{"compound": "COOH* on Ru(10-11)", "method": "rev-vdW-DF2", "shortest O-Ru distance (adsorbate O, surface Ru) [angstrom]": 2.12, "shortest C-Ru distance (adsorbate C, surface Ru) [angstrom]": 2.12, "d_max(O-C) within the adsorbate [angstrom]": 1.36, "internal O-H bond length of the adsorbate [angstrom]": 0.98}